First-principles data

Q: What does PBEsol+D3(BJ) give for hexagonal KIF2 [P6_3/mmc, #194]?
A: The hole effective mass (harmonic mean over directions) is 1.098 m_0, the c11 is 30.11 GPa, the c12 is 15.49 GPa, the c13 is 17.64 GPa and the c33 is 32.18 GPa.

Task: estimate the WC result for tetragonal Ti-Nb compound Ti2Nb [I4/mmm, #139].
Answer: calculated band gap E_g 0.00 eV
When Ti2Nb (phase not stated) is measured, the band gap is 0 eV (a metal, no gap).

Q: What does B3LYP give for cubic ordered Si0.75Ge0.25C [P-43m, #215]?
A: The calculated band gap E_g is 3.15 eV.

Task: estimate the PBEsol result for Ba5P4 [Cmce] (+1.5% biaxial strain in the (001) plane) (remark: doubtful).
Answer: orientationally averaged electronic relative permittivity ε_r,∞ 10.05 and directionally averaged long-wavelength refractive index 3.170

Q: What does PBEsol give for TaNbPt2 [C2/m] (+1.6% biaxial strain in the (001) plane)?
A: The electronic density of states near the Fermi level (within about 0.2 eV) is 0.821 states/eV per atom, the ΔE vs. the undeformed cell is 12.23 meV/atom and the average of the two in-plane principal stresses (tension taken as positive) is 7.372 GPa.

Q: What does r2SCAN give for trigonal ordered Sc0.5Al0.5N [P3m1, #156] (+1% biaxial strain in the (11-20) plane)?
A: The strain along the (11-20) plane normal is -0.854 %.

Task: estimate the r2SCAN result for monoclinic NbRb2CsSe3Te [Cm, #8].
Answer: V/N 40.1 A^3/atom

Task: estimate the TPSS result for tetragonal Pd-Cu-Zn compound PdCu6Zn [P4/mmm, #123] (remark: doubtful: it includes the strain energy of another functional's geometry).
Answer: ΔE_f -0.09 eV per atom

Q: What does r2SCAN give for monoclinic Sr3YSi4 (strontium yttrium silicide) [Cm, #8]?
A: The ρ_calc is 3.706 g cm⁻³, the average nearest-neighbor distance is 2.800 Å, the cell parameter a is 9.262 Å, the unit-cell parameter b is 7.959 Å, the unit-cell parameter c is 6.097 Å and the conventional-cell β is 112.3 deg.

Q: What does PET-OMAD-S (machine-learned potential) give for Ga2Al2N3P [Cmm2]?
A: The lowest optical-branch frequency at the BZ center (negative for an imaginary mode) is 142.8 cm⁻¹.

Task: estimate the r2SCAN result for Fr2NaInF6 [Fm-3m] (remark: without LO-TO splitting).
Answer: highest Γ-point phonon frequency 464 cm⁻¹

Q: What does r2SCAN give for rhombohedral TaV2C2 (tantalum vanadium carbide) [R-3m, #166] (on the lattice of HfV2C2)?
A: The average nearest-neighbor distance is 2.083 Å and the ⟨d_NN⟩ (Ta site, 6-fold coordination) is 2.243 Å.

Task: estimate the SOGGA result for SrAgBr6 [P-1].
Answer: ΔE_f -1.01 eV per atom

Task: estimate the r2SCAN result for rhombohedral ordered In0.2Ga0.8P0.8Sb0.2 [R3m, #160] (+4.5% shear strain between [11-20] and [1-100]).
Answer: lowest optical-branch frequency at the BZ center (negative for an imaginary mode) 39.17 cm⁻¹

Task: estimate the AK13 result for monoclinic Sc2AlN3 (scandium aluminum nitride) [P2_1/m, #11] (remark: doubtful).
Answer: electron effective mass m* 0.41 m_0

Q: What does PBEsol give for CsC2O2 [C2/m]?
A: The ΔE_f is -1.10 eV per atom.

Task: estimate the LDA result for Pt3TeSSe4 [P3m1] (remark: doubtful: it includes the strain energy of another functional's geometry).
Answer: ΔE_f -0.38 eV per atom

Task: estimate the r2SCAN+D3(BJ) result for B2 RhAl [Pm-3m] (+2% uniaxial strain along [110]).
Answer: V/N 13.1 A^3/atom

Task: estimate the PBEsol result for tetragonal Mo-Au-Al compound MoAuAl [I4mm, #107].
Answer: electronic density of states near the Fermi level (within about 0.2 eV) 0.567 states/eV per atom, average Fermi velocity 4.024 10⁵ m/s, G_H 44.66 GPa, isotropic Young's modulus in the Voigt–Reuss–Hill (VRH) scheme 124.2 GPa, c11 297.5 GPa and c12 131.8 GPa

Task: estimate the LAK result for tetragonal Sc-Hf-Cu compound Sc2HfCu [P4/mmm, #123] (-0.5% uniaxial strain along [001]).
Answer: electronic density of states near the Fermi level (within about 0.2 eV) 0.999 states/eV per atom and average Fermi velocity 2.792 10⁵ m/s

Task: estimate the CHGNet 0.3.0 (machine-learned potential) result for monoclinic tungsten diarsenide (WAs2) [C2/m, #12] (+1% biaxial strain in the (001) plane).
Answer: V/N 17.6 A^3/atom

Task: estimate the vdW-DF result for rhombohedral ordered Cd0.75Hg0.25S0.75Te0.25 [R3m, #160].
Answer: Debye temperature Θ_D from the average sound velocity 156.6 K

Q: What does PBEsol give for orthorhombic W-Mo-Co-Ru compound W2Mo4CoRu3 [Amm2, #38] (remark: doubtful: the cell and its end members may not have kept one structure)?
A: The enthalpy of mixing ΔH_mix from the I4mm end members WMo2Co2 and WMo2Ru2 is -0.712 meV/atom.

Q: What does r2SCAN give for orthorhombic MgCuVO4 (magnesium copper vanadium oxide) [Cmcm, #63]?
A: The V/N is 11.0 A^3/atom.